Computed values

| Compound | Case | Functional | Remark | Force pulling the departing fragment back (at 13.3 fs) [eV/Å] | Force pulling the departing fragment back (at 26.8 fs) [eV/Å] | Force pulling the departing fragment back (at 41.8 fs) [eV/Å] | Force pulling the departing fragment back (at 59.8 fs) [eV/Å] | Force pulling the departing fragment back (at 80.8 fs) [eV/Å] | Force pulling the departing fragment back (at 107.8 fs) [eV/Å] |
|---|---|---|---|---|---|---|---|---|---|
| hydroxylated monoclinic HfO2(001), with 7.6 bridging OH per nm², then modified (OH replaced by Cl: 0.9 per nm²) | recoil ejection of HfCl from the surface, kick along the outward normal to the group HfCl as a whole with ligands that it shared with its neighbours, which has 5 Hf-O and 1 Cl-Hf bonds to the surface and whose Hf lies 1.80 Å below the highest atom, 1.06 nm² cell at 0 K, one trajectory after a recoil of 18.21 eV, the departing fragment being the kicked atoms with any ligands that hung on them, less any that have broken away | r2SCAN molecular dynamics | may be off, as the trajectory didn't conserve energy well | 5.90 | 5.62 | 5.61 | 5.54 | 6.14 | 1.56 |